We ran r2SCAN+D3(BJ) on S substituting for Se (site 1 of 5) in Mo4Se5Te3 in Cm (5% S) and found that its lattice constant a is 27.50 Å, its lattice constant b is 3.382 Å, its lattice constant c is 5.854 Å, its mean distance from the doped site to its 3 nearest neighbours is 2.417 Å and its change in volume per atom is -0.386 %.